First-principles data

When a C atom (in a molecule with no bond to the surface; bonded to H, C and N; 0.6 Å below the adsorbate-free surface's top heavy atom) of intact adsorbed imidazole on SiO2 (amorphous, Si-CH3 coverage 4.1 nm⁻²) (areal coverage of 0.69 per square nanometer) is calculated with r2SCAN on r2SCAN+rVV10 geometries (remark: one small patch, and a learned potential made the glass), the ground-state q_Bader(C) is 0.43 e, the q_Bader(C) with the core hole (hole charge included) is -0.77 e and the ΔN_Bader of the adsorbate (core-hole state minus ground state, overestimates charge transfer) is 0.08.
When an H atom (neighbours Ga at 1.67 Å (which has 4 O), Ga at 1.70 Å (4 O); nearest O at 2.23 and 2.38 Å) at an O vacancy holding one H (charge -1; as H on metal; the missing O was bonded to 2 In and 2 Ga; nearest metals Ga at 2.0 Å, In at 2.1 Å, In at 2.2 Å, Ga at 2.2 Å and In at 3.5 Å) in amorphous oxide with a metal composition of In:Ga:Zn = 3:2:1 is calculated with HSE06 on r2SCAN geometries (remark: such values missed their lab check, which had only other elements; a learned potential made the glass; metals trap two of the electrons, and in HSE06 such forms are almost never as stable as charge +1), the ²H NMR quadrupolar coupling parameter C_Q is 0.062 MHz and the asymmetry η_Q of the quadrupole coupling tensor is 0.73.
We ran RPBE//r2SCAN+rVV10 on the reaction 1/2 I2(g) → I(surface) on initially bare Al(110), after adsorbing 13.3 I per nm² (0.90 nm² cell) (remark: r2SCAN+rVV10 missed its lab check; a rebuilt layer, which a real surface needn't reach) and found that its average reaction energy from zero to this coverage is -0.68 eV and its average ΔE of reaction over the coverage range from 8.9 per nm² to the present coverage is -0.01 eV.
When gaseous IrBr(CO)2⁺ (doublet, cation of: bromodicarbonyliridium) is calculated with ωB97X-D3(BJ), the zero-point energy correction is 0.488 eV, the lowest normal-mode frequency (harmonic) is 57 cm^-1 and the highest vibrational frequency in the harmonic approximation is 2296 cm^-1.
We ran r2SCAN-D4/SMD//B3LYP-D4 on Ge-Ge bond oxidation by HO2⁻ in water (Ge cluster model Ge(GeH3)3-GeH3) (3 additional explicit water molecules, 1 M etchant, stepwise oxidation) (remark: this method missed its lab check; ωB97M-V's barriers for Ge and SiGe are far above those from measured etch rates) and found that its Δ‡G at 25 °C (greatest increase from the reactants or any preceding local minimum) is 79.3 kJ/mol and its log10 of the pseudo-first-order Eyring rate constant per bond in s⁻¹ at 25 °C and 1 mol/L etchant is -1.1.
We ran ωB97M(2)//PBE0-D3(BJ) on the gas-phase reaction Si(CH3)3(OC(CF3)(CHC(CF3)(O))) → Si(CH2)(CH3)(OC(CF3)(CHC(CF3)(O))) + CH4 (remark: the same calculation in ωB97M-V missed its lab check on main-group barriers) and found that its activation enthalpy at 298 K (one step) is 350.2 kJ/mol.
When HfCl4 adsorbed on a full inhibitor layer of acetic acid (bound by AcOH + OH* → C2H3O2* + H2O; 6.7 per nm²) on amorphous HfO2 with 6.7 OH per nm² (1.19 nm² cell) is calculated with HSE06-D3(BJ)//r2SCAN+rVV10 (remark: not checked against measurements; one patch of a glass that a learned potential made), the adsorption energy for molecular (undissociated) adsorption, negative if favorable is -1.67 eV.
When an In atom (bonded to 5 O; 3.36 Å from the defect) at an O vacancy (charge +2; the missing O was bonded to 2 In and 2 Zn; nearest metals In at 2.2 Å, Zn at 2.3 Å, Zn at 2.4 Å, In at 2.5 Å and In at 3.4 Å) in amorphous oxide with a metal composition of In:Ga:Zn = 4:2:3 is calculated with HSE06 on r2SCAN geometries (remark: such values missed their lab check, which had only other elements; a learned potential made the glass), the ¹¹⁵In quadrupole coupling C_Q (eQV_zz/h) is 120 MHz.
When perovskite SrGeO3 (stress-free, space group Pm-3m, pseudocubic axes a ≤ b ≤ c) is calculated with PBEsol on r2SCAN+rVV10 geometries (remark: not checked against measurements; its symmetry isn't settled), the average a-axis dynamical effective charge of strontium is 2.59 e, the average Z*_bb(Sr) is 2.59 e, the mean Born effective charge Z*_cc of Sr is 2.59 e, the average a-axis dynamical effective charge of germanium is 4.54 e, the average Z*_bb(Ge) is 4.54 e and the mean Born effective charge Z*_cc of Ge is 4.54 e.
We ran RPBE-D3//r2SCAN+rVV10 on NH3 adsorbed on α-Al2O3(1-102) fluorinated to 8.2 terminal (μ1) F and 8.2 bridging F per nm² (adsorbed without dissociation, 0.82/nm²) (remark: not checked against measurements; the surface is metastable, as it has a lower form; a bond of the surface opens) and found that its adsorbate binding energy E_b (more negative = stronger binding) is -1.40 eV.
We ran harmonic transition-state theory on r2SCAN+rVV10//rev-vdW-DF2 on SiHCl* dissociation to SiCl* + H* at the (111) surface of nickel (remark: the same calculation in rev-vdW-DF2 missed its lab check on barriers; the saddle is mainly another motion than the bond's breaking) and found that its log10(k_f/s⁻¹) at 200 °C is 11.0, its log10(k_f/s⁻¹) at 300 °C is 11.2, its log10(k_f/s⁻¹) at 400 °C is 11.4 and its log10 of the reverse rate constant in s⁻¹ at 300 °C, per site at unit coverages is 6.1.
We ran LC-ωPBE-D3(BJ)/SMD//B3LYP-D4 with no outer waters and a literature proton hydration energy on the aqueous half-reaction [Ru(C2H3N3)(H2O)5]³⁺ + e⁻ ⇌ [Ru(C2H3N3)(H2O)5]²⁺ (ligand, in any protonation state: 1,2,4-triazole) (remark: the same calculation in ωB97M-V/SMD missed its lab check; the method's mean absolute error on like measurements is 0.44 V) and found that its standard potential E° vs. SHE is 0.71 V.
When an O atom (bonded to 1 Ga and 2 Zn; 2.93 Å from the defect) at an O vacancy holding two H (charge +2; as one H on metal and a hydroxyl; the missing O was bonded to 2 Ga and 2 Zn; nearest metals Ga at 1.8 Å, Zn at 2.6 Å, Zn at 2.9 Å, Ga at 3.0 Å and Zn at 3.1 Å) in gallium zinc oxide (amorphous, 1 Ga per 1 Zn) is calculated with LAK on r2SCAN geometries (remark: such values missed their lab check; a learned potential made the glass), the C_Q (e²qQ/h) of ¹⁷O is 4.93 MHz.
We ran PBE0-D3(BJ)/SMD//B3LYP-D4 with no outer waters on the aqueous conversion of [Ti(C2H7O7P2)(OH)(H2O)3]²⁺ (octahedral, singlet, ligand bound by 2 phosphoryl O, protonated at alcohol O and phosphoryl O ×3) to [Ti(C2H8O7P2)(OH)2(H2O)3]²⁺ (octahedral, singlet, ligand bound by 1 phosphoryl O, protonated at alcohol O and phosphoryl O ×4) (balanced by liquid water; ligand, in any protonation state: 1-hydroxyethane-1,1-diphosphonate) (remark: not checked against measurements) and found that its ΔG° at 25 °C is 22.0 kJ/mol.
We ran HSE06 on a substitutional As impurity at the In site in c-indium oxide (In site with S6 symmetry, charge state +2) and found that its As self-force constant along the softest principal axis is 24.9 eV/Å², its As self-force constant in the principal direction of intermediate stiffness is 30.3 eV/Å² and its on-site force constant of As along the stiffest direction is 30.3 eV/Å².
We ran PBEsol on an N vacancy in a stack of orthorhombic Hf0.5Zr0.5O2 between TiN(111) electrodes with 5.6 more O per nm² (in the electrode, 1.1 Å from interface 1, coordinated by 6 Ti, 6.3×10¹³ cm⁻²) (remark: one site in one model; the oxide holds a little charge at the Fermi level; only its sign was checked against measurements) and found that its Δφ_bn (positive if EWF rises) is 0.01 eV.
We ran ωB97M-V//ωB97X-D3(BJ) on BCl3 + SiCl3 → BCl2 + SiCl4 (abstraction, gas phase) and found that its Δ_rH(298 K) is 40.8 kJ/mol, its reaction Gibbs free energy (T = 100 °C, p = 1 bar) is 43.7 kJ/mol, its reaction Gibbs free energy (T = 200 °C, p = 1 bar) is 44.5 kJ/mol, its reaction Gibbs free energy (T = 300 °C, p = 1 bar) is 45.3 kJ/mol and its reaction Gibbs free energy (T = 400 °C, p = 1 bar) is 46.1 kJ/mol.
When the gas-phase dissociation n-C5H12 → nPr + C2H5 (parent molecule: pentane) is calculated with B2GP-PLYP-D3(BJ)//ωB97X-D3(BJ) (remark: not checked against measurements), the bond dissociation energy at 0 K is 3.60 eV.
When the removal of one oxygen atom from an isolated MoO2Cl(NH2) molecule to leave MoOCl(NH2) is calculated with r2SCAN-D4//ωB97X-D3(BJ) (remark: not checked against measurements; a ground state's spin is unsure), the bond dissociation energy at 0 K is 6.77 eV.
When an In atom (bonded to 6 O; 3.64 Å from the defect) at an O vacancy (charge 0; the missing O was bonded to 3 In; nearest metals In at 1.7 Å, In at 2.1 Å, In at 2.1 Å, In at 3.1 Å and In at 3.6 Å) in amorphous oxide with a metal composition of In:Ga:Zn = 10:1:1 is calculated with r2SCAN (remark: such values missed their lab check, which had only other elements; a learned potential made the glass), the ¹¹⁵In quadrupole coupling C_Q (eQV_zz/h) is -124 MHz and the asymmetry η_Q of the quadrupole coupling tensor is 0.55.
We ran transition-state theory on optB88-vdW//r2SCAN+rVV10 on HfCl4 adsorbed on a full inhibitor layer of butanethiol (bound by BuSH + OH* → C4H9S* + H2O; 4.1 per nm²), less one molecule per cell, on amorphous MoO3 surface bearing 4.1 OH groups per square nanometer, a model of the native oxide on Mo metal (10 Pa gas pressure, 1.46 nm² cell) (remark: not checked against measurements; one patch of a glass that a learned potential made; with estimated vibrations) and found that its log10 of the equilibrium fractional coverage by the intact molecule at 250 °C, ignoring reactions is -0.8.
When the complex formed by a H interstitial defect and a substitutional S impurity at the O site in monoclinic gallium oxide (charge +1, at a 3-fold site of O, C1 symmetry, local vibrational mode: the highest of 2, mainly a stretch of O-H) is calculated with r2SCAN (remark: the structure may be metastable in r2SCAN; rough, as the stretch pulls hard on its neighbours), the change in harmonic wavenumber upon deuteration at the defect's H site is -941.6 cm^-1, the H/D wavenumber ratio in the harmonic approximation on deuteration of the defect is 1.375 and the change in harmonic vibrational frequency on ¹⁸O labelling of one ¹⁶O lying 0.98 Å from the H of the defect is -10.8 cm^-1.
We ran ωB97M-V//ωB97X-D3(BJ) on gaseous TeH(NMe2) (name: (dimethylamido)hydridotellurium) and found that its energy change on structural relaxation of the cation after vertical ionization is -0.88 eV.
We ran r2SCAN on polar Pca2₁ HfO2 with cation-site fractions of 6.25% Lu and 6.25% Nb (σ = 0, one Hf28Lu2Nb2O64 SQS supercell, coherent polarization reversal with polar/spacer layer exchange) (remark: the same calculation in r2SCAN+rVV10 missed its lab check; another path to the same state is lower; real films switch at far lower fields) and found that its intrinsic coercive field from the maximum slope of the switching path, forward is 16.7 MV/cm and its theoretical intrinsic coercivity from the steepest slope of the polarization-reversal path, backward is 17.4 MV/cm.